DFT results

Crystal, Space group, System, Method, Remark, Result
lithium copper germanide LiCu2Ge, #225, -, TASK, not checked against measurements, ballistic conductance per area (across the (001) plane) 0.806 ×10¹⁵ S/m²; ballistic conductance per area (across the (110) plane) 0.788 ×10¹⁵ S/m²; ballistic conductance per area (across the (111) plane) 0.806 ×10¹⁵ S/m²; ballistic conductance per area (mean over all planes) 0.799 ×10¹⁵ S/m²
gas-phase reaction Pd(allyl)(hfac) → Pd(hfac) + allyl, -, hfac: hexafluoroacetylacetonato, a collision-limit estimate on ωB97M-V//PBE0-D3(BJ), "not checked against measurements; unsure, as CCSD(T) disagrees", log10 of an upper bound on the high-pressure rate constant in s⁻¹ (200 °C) -10.4; log10 of an upper bound on the high-pressure rate constant in s⁻¹ (300 °C) -5.1; log10 of an upper bound on the high-pressure rate constant in s⁻¹ (400 °C) -1.3
nickel silicide Ni3Si, #221, "native Si interstitial (Si(i)), having pushed one Ni off its site", PBEsol + dilute-defect thermodynamics, not checked against measurements; may not be converged with the cell's size, effective formation energy at low temperature (stoichiometric crystal) 4.52 eV
gaseous MoCp⁻, -, "septet, anion of: (cyclopentadienyl)molybdenum", ωB97X-D3(BJ), -, Hirshfeld charge on the Mo atom -0.41 e; Hirshfeld charge on the cyclopentadienyl ligand -0.59 e; Hirshfeld spin population on the Mo atom 5.53; Hirshfeld spin population on the cyclopentadienyl ligand 0.47
the gas-phase dissociation CCl2I2 → CClI2 + Cl, -, -, B2GP-PLYP-D3(BJ)//ωB97X-D3(BJ), not checked against measurements, bond dissociation energy at 0 K 2.78 eV
"aminated m-HfO2(001) surface with bridging NH2 and bridging OH coverages of 3.8 and 3.8 nm⁻², respectively", -, "C atom (in C5H7O2; bonded to 3 H and C; one of 2 alike) of reacted acetylacetone (enol) (split into C5H7O2 (on Hf) and H (on N)), coverage 0.95 per nm²", r2SCAN ΔSCF on r2SCAN+rVV10 geometries, "its lab check passed, but had no case like this; the surface is metastable, as it has a lower form; other products may be lower", "core-level C 1s binding energy (from the vacuum level of the adsorbate-free surface, calibrated to one measured line) 290.03 eV"
the gas-phase ion-pair formation e⁻ + CoCl2(py) → CoCl(py)⁺ + Cl⁻ + e⁻, -, py: pyridine, B2GP-PLYP-D3(BJ)//ωB97X-D3(BJ), not checked against measurements, thermochemical threshold energy at 0 K 7.04 eV
α-Al2O3, -, Ag interstitial defect (Ag(i)), r2SCAN with HSE06 band edges, a lower state may be missing; the guest may have taken a host atom's site; less sure for a partly filled d or f shell; the host's gap may be too narrow, transition level above valence band (+2/+1) 2.76 eV; transition level below conduction band (+2/+1) 5.35 eV; transition level above valence band (+1/-1) 6.74 eV; transition level below conduction band (+1/-1) 1.37 eV
bare W(110), -, "reaction MoOF4 → MoF4* + O* at a full inhibitor layer of bis(dimethylamino)dimethylsilane (bound by SiMe2(NMe2)2 → SiC4H12N* + C2H6N*; 1.3 per nm²), less one molecule per cell,, 1.48 nm² cell", r2SCAN+rVV10, not checked against measurements, "transition-state energy (relative to the separated reactants) -4.62 eV; shift of the transition-state energy by the inhibitor (inhibited less uninhibited surface, each at its best site) -0.35 eV; reaction energy (from the separated reactants to the adsorbed products) -5.49 eV"
aqueous oxidation of the Ge-Ge bond of GeH(GeH3)(SiH3)-GeH3 (a cluster model of SiGe) by HO2⁻, -, "3 further explicit waters, etchant at 1 mol/L, one-step oxidation", ωB97M-V/C-PCM//B3LYP-D4, "this method missed its lab check; the change with temperature is unreliable; probably too high, as this functional overestimates saddles with a long O-O bond; ωB97M-V's barriers for Ge and SiGe are far above those from measured etch rates", "log10 of the Eyring rate per bond in s⁻¹ (80 °C, 1 mol/L of etchant) -5.9"
gallium nitride GaN, -, "K on the Ga site (KGa), net spin 0 μB at charge +2 and 1 μB at charge +1", DFT-r2SCAN, "the spin is unsure; may be a broken-symmetry spin state; one charge would lose its carrier to a band; such barriers missed their lab check, and real ones can be far lower", classical capture barrier from the configuration-coordinate curves (hole capture at charge +1) 0.19 eV
aqueous oxidation of the Si-C bond of Si(OSiH3)3-CH3 (a cluster model of a low-k organosilicate) by HO2⁻, -, "3 further explicit waters, etchant at 1 mol/L, multistep oxidation", PBE0-D3(BJ)/SMD//B3LYP-D4, this method missed its lab check, "Gibbs energy of the reactant complex relative to the separated reactants (25 °C) 30.4 kJ/mol; Gibbs energy of the first transition state relative to the separated reactants (Si-O forms, 25 °C) 53.6 kJ/mol; Gibbs energy of the intermediate relative to the separated reactants (adduct, 25 °C) 30.5 kJ/mol; Gibbs energy of the second transition state relative to the separated reactants (C-O forms, Si-C breaks and O-O breaks, 25 °C) 103.0 kJ/mol; Gibbs energy of the product complex relative to the separated reactants (25 °C) -331.5 kJ/mol"
SnS-structured SnS in the monolayer limit, -, "at +2% strain along the armchair axis with the other axis held, relaxed from a polar start", r2SCAN+rVV10, not checked against measurements, theoretical band gap 1.9 eV
amorphous In-Ga-Zn oxide (In:Ga:Zn = 3:2:1), -, "O atom (bonded to 3 In and 1 Zn at 1.91 to 2.33 Å), defect-free, quenched sample 2", DFT-r2SCAN, such values missed their lab check; a learned potential made the glass, quadrupole coupling C_Q of ¹⁷O -1.95 MHz; field-gradient asymmetry η 0.76
underdense amorphous InGaZnO4 of density 5.53 g/cm³, -, hydroxyl's O at interstitial H (charge -1; with two electrons trapped on metals), r2SCAN ΔSCF, a learned potential made the glass; some sites may ionize in a larger cell; some sites aren't minima in HSE06; most sites include a lasting rearrangement of the glass; most sites are probably less stable than at charge +1, scatter (1σ) of the core-level O 1s binding-energy shift (over 32 sites) 0.63 eV
polar orthorhombic (Pca21) ZrO2 with Ti on 3.12% of the cation sites, -, "stress-free, one quasi-random Zr31TiO64 cell, uniform polarization reversal with the polar and spacer layers swapping roles", HSE06 on r2SCAN+rVV10 geometries, "not checked against measurements; the band's highest image may be no saddle; may be too low, as this method's own top may lie elsewhere; another path to the same state is lower", switching barrier 31.8 meV per formula unit
C, #227, "substitutional Se impurity (SeC), neutral, 1e20 defects/cm³", HSE06 (partly with r2SCAN force constants) + T-matrix and Boltzmann transport, "the same calculation in r2SCAN missed its lab check; from a small supercell, whose images affect the defect strongly; rough, as an atom is too loosely held to be harmonic; rough, as it relaxed to another structure than r2SCAN's; that move may be an artifact of one k-point; rough, as its distortion may be an artifact of one k-point", mean phonon-defect scattering rate from the mass change alone (4 THz) 1.8 ns⁻¹; mean phonon-defect scattering rate from the mass change alone (6 THz) 16 ns⁻¹; mean phonon-defect scattering rate from the mass change alone (8 THz) 170 ns⁻¹; mean phonon-defect scattering rate from the mass change alone (12 THz) 210 ns⁻¹; mean phonon-defect scattering rate from the mass change alone (16 THz) 74 ns⁻¹; mean phonon-defect scattering rate from the mass change alone (24 THz) 75 ns⁻¹
hydroxylated (101) face of α-cristobalite SiO2 with 4.9 OH nm⁻² present as single silanols, -, "band of the bend of HfH bonded to five C, N and O (mixed with the torsion of OH bonded to Si; one mode per cell) at the reacting site after the step O-Hf(C5H5)(NMe2)2* → O-HfH(C5H5)(NMe2)* + MeN=CH2 (earlier: HfCp(NMe2)3 binds at O-H and loses NMe2 as HNMe2), 1.6 nm² cell", r2SCAN+rVV10, the product may have lower forms, share of the named motion in the band 59 %
tin–cesium neutral-atom pair in isolation, -, "lowest electronic state found, relative to the separate atoms", scalar-relativistic CCSD(T), not checked against measurements, interaction energy (1.6 Å apart) 35.32 eV; interaction energy (1.8 Å apart) 17.88 eV; interaction energy (2 Å apart) 8.955 eV; interaction energy (2.2 Å apart) 4.364 eV; interaction energy (2.4 Å apart) 1.987 eV; interaction energy (2.6 Å apart) 0.686 eV
polar orthorhombic Hf0.5Zr0.5O2 (space group 29) with cation-site Bi at 12.5% and compensating O vacancies on 3.12% of the O sublattice, -, "stress-free, one quasi-random Hf14Zr14Bi4O62 cell", r2SCAN+rVV10, not checked against measurements, lattice constant a 5.326 Å; lattice constant b 5.094 Å; lattice constant c 5.118 Å
(100) face of palladium with one hafnium atom incorporated substitutionally in its first atomic layer, -, -, BEEF-vdW on rescaled rev-vdW-DF2 geometries, the same calculation in rev-vdW-DF2 missed its lab check on pure metals, "substitution energy (Hf taken from solid Hf, Pd returned to solid Pd) -3.09 eV; segregation energy (from the like site 3.9 Å deep, negative if this site is favored) 0.96 eV"
the reaction CH3CHC(O)CHCCHCHC* → CH3CHC(O)CHC* + CHCHC* on Ru(0001), -, -, r2SCAN+rVV10//rev-vdW-DF2, not checked against measurements, reaction energy (each species adsorbed separately) 0.13 eV
polar orthorhombic (Pca21) ZrO2 with Ti on 6.25% of the cation sites, -, "(111) film at -3% biaxial strain, one quasi-random Zr30Ti2O64 cell, lowest unconstrained path found for polarization reversal in 32 formula units", DFT-r2SCAN, not checked against measurements; the path passes a structure below both polar states, switching barrier 14.6 meV per formula unit
aqueous equilibrium [MoO3(OH)]⁻ + C2H2O4 ⇌ [MoO2(C2O4)(OH)(H2O)]⁻, -, "ligand, in any protonation state: oxalate", DLPNO-CCSD(T)/CBS//B3LYP-D4 plus ωB97M-V/SMD solvation with no outer waters, "not checked against measurements, and ωB97M-V/SMD's mean absolute error on binding constants is 8.1 log units", log10 of the equilibrium constant at 25 °C 7.2
O vacancy near the amorphous HfO2/amorphous InGaZn4O7 interface, -, "4.0 Å into the amorphous InGaZn4O7 from interface 2, at a site bonded to 1 Ga + 2 Zn, Fermi level at the VBM of amorphous InGaZn4O7, against O2 molecules", DFT-r2SCAN, one site in one model; includes a wider rearrangement of the stack; not converged with the cell's size; a lower structure may be missing; not checked against measurements, formation energy (charge +2) -0.02 eV
"1.3×10²¹ cm⁻³ Sb-doped SiC (polytype 4H, P63mc, Si-site dopant fraction 2.78%)", -, "periodic array of neutral dopants, site beside 4 C (quasi-cubic), at the undoped r2SCAN lattice, site symmetry 3m, no spin-orbit coupling", TASK on r2SCAN geometries, "not checked against measurements; another form is close in energy, and other methods may prefer it", "dopant scattering potential for electrons (rms matrix element times cell volume, between states 0.79 Å⁻¹ apart and 0.40 eV from the band edge) 12 eV Å³"
"fluorinated rutile SnO2(110), with 9.3 F per nm²", -, "reaction Sn* + F* + SiH4(g) → SnH* + SiH3F(g) at a top Sn atom (originally bonded to 5 O and 1 F), 1.29 nm² cell", r2SCAN+rVV10, not checked against measurements; a state may be metastable; sensitive to the slab's thickness, reaction energy of the ligand's uptake -0.67 eV
"fragmentation of surface-bound SiI2OCH(CH3)2 into surface-bound CH3CH(CH3)O and SiI2 on the Si-terminated (021) plane of C49-type TiSi2 (a shortest, b longest)", -, -, harmonic transition-state theory on optB88-vdW//rev-vdW-DF2, the same calculation in rev-vdW-DF2 missed its lab check on barriers; an adsorbate has partly split, "log10 of the backward rate constant in s⁻¹ (300 °C, per site at unit coverages) 5.0"
"antipolar o-Hf0.5Zr0.5O2 (210) film (Pbca, freestanding, 3 cation layers thick)", -, "indexed on a 10.0 × 5.2 × 5.1 Å cell, Hf and Zr in alternate planes, bare", r2SCAN+rVV10, this method missed its lab check; it may have no barrier to the lower form; only metastable, "change from the bulk in the spacing between cation layers 1 and 2 (counted from the surface, mean of both faces) -6.6 %"
decomposition of surface-bound CH2CCH2 to surface-bound CH2CCH and hydrogen adatom on Mo(321), -, -, r2SCAN+rVV10//rev-vdW-DF2, the same calculation in rev-vdW-DF2 missed its lab check, activation barrier from the adsorbed reactant 0.33 eV; energy of the transition state relative to the gas-phase reactant -3.05 eV
"the aqueous conversion of [VO2F2]⁻ (tetrahedral, singlet) to [VO2F2(H2O)]⁻ (trigonal bipyramidal, singlet)", -, balanced by liquid water, PBE0-D3(BJ)/SMD//B3LYP-D4 with no outer waters, not checked against measurements, standard Gibbs energy change at 25 °C 30.9 kJ/mol
the aqueous cleavage of the Ga-P bond of Ga(OH)2(H2O)-PH2 (a cluster model of GaP) by HF, -, "4 further explicit waters, etchant at 1 mol/L, a path on which the metal first binds the new group", ωB97M-V/C-PCM//B3LYP-D4, "this method missed its lab check; in ωB97M-V/SMD it lies below a neighboring minimum, so is no barrier from that side; includes the metal's uptake of water; the metal may hold too few waters", "Gibbs energy of the third transition state relative to the separated reactants (Ga-P breaks, 25 °C) -32.6 kJ/mol"